At the HSE level, α-PbO2-type GeO2 (Pbcn) shows a calculated smallest valence-to-conduction band separation at the same k-point of 4.07 eV, a mass density of 6.37 g/cm3 and a formation energy ΔE_cp relative to the most competing phases of 39 meV per atom. Measurements on GeO2 (phase not stated) find a density of 4.25 g/cm³. Measurements on GeO2 (rutile, P42/mnm) find a band gap of 4.68 eV.

At the r2SCAN+rVV10 level, RuVO5 (P4/n, No. 85) shows a calculated smallest valence-to-conduction band separation at the same k-point of 0.69 eV.

According to HSE, Ag3F8 (P2_1/c, No. 14) has a calculated smallest valence-to-conduction band separation at the same k-point of 1.61 eV.

According to r2SCAN+U, Fe6InRh5O18 (P3) has a calculated smallest valence-to-conduction band separation at the same k-point of 1.36 eV.

According to HSE, TlPb2BiO4 (P4mm, No. 99) has a calculated smallest valence-to-conduction band separation at the same k-point of 1.84 eV.

At the r²SCAN level, La2YCuO5 (C2/m, No. 12) shows a calculated smallest valence-to-conduction band separation at the same k-point of 2.84 eV.

At the r2SCAN+U level, CuZnV2O6 (C2/c) shows a calculated smallest valence-to-conduction band separation at the same k-point of 0.56 eV.

At the HSE level, CaMgMnN2 (P-3m1, No. 164) shows a calculated smallest valence-to-conduction band separation at the same k-point of 1.48 eV, a mass density of 3.75 g/cm3 and a formation energy ΔE_cp relative to the most competing phases of -20 meV per atom.

According to HSE, ZrTa2O6 (P4_2/mnm, No. 136) has a calculated smallest valence-to-conduction band separation at the same k-point of 0.89 eV, a mass density of 8.39 g/cm3 and a formation energy ΔE_cp relative to the most competing phases of 109 meV per atom.

According to HSE, GdRuO4 (Pca2_1, No. 29) has a calculated smallest valence-to-conduction band separation at the same k-point of 2.66 eV, a calculated SOC-corrected band gap of 2.60 eV, a mass density of 6.78 g/cm3 and a formation energy ΔE_cp relative to the most competing phases of 103 meV per atom.

According to r2SCAN0, B1 KF has a calculated smallest valence-to-conduction band separation at the same k-point of 9.49 eV, a mass density of 2.60 g/cm3 and a formation energy ΔE_cp relative to the most competing phases of -636 meV per atom. Experimentally, it has a band gap of 11.0 eV (rock-salt, approximate) and a density of 2.49 g/cm³ (293 K).

At the r²SCAN level, Cu3Zn2O5 (P2/m, No. 10) shows a calculated smallest valence-to-conduction band separation at the same k-point of 0.07 eV.

At the HSE level, AlPS4 (I-4, No. 82) shows a calculated smallest valence-to-conduction band separation at the same k-point of 3.77 eV.

According to HSE, Rb2Mg3GeP4 (C222) has a calculated smallest valence-to-conduction band separation at the same k-point of 2.02 eV.

At the r2SCAN+rVV10 level, BiAsS3 (P2_1/c, No. 14) shows a calculated smallest valence-to-conduction band separation at the same k-point of 1.80 eV.

According to HSE, MgAl2SiN4 (Pmn2_1, No. 31) has a calculated smallest valence-to-conduction band separation at the same k-point of 5.81 eV, a mass density of 3.22 g/cm3 and a formation energy ΔE_cp relative to the most competing phases of 4 meV per atom.